Simulation summary

Q: What does transition-state theory on optB88-vdW//r2SCAN+rVV10 give for the reaction N-H* + Hf(NEtMe)4 → N-Hf(NEtMe)3* + HNEtMe (Hf(NEtMe)4 = tetrakis(ethylmethylamido)hafnium) at a full inhibitor layer of acetic acid (bound by AcOH + NH2* → C2H3O2* + NH3; 4.3 per nm²), less one molecule per cell, on a-Si3N4 surface bearing 4.3 NH2 groups and 4.3 NH groups per nm² (supercell area 1.16 nm², p_gas = 10 Pa) (remark: not checked against measurements; crowded by its periodic images; its edge-sharing tetrahedra may be unusually reactive; one patch of a glass that a learned potential made; the slab has a lower form; with estimated vibrations)?
A: The Arrhenius activation energy for reaction from the adsorbed state (250 °C) is 1.26 eV and the log10 of the rate constant from the adsorbed state in s⁻¹ at 250 °C is 1.0.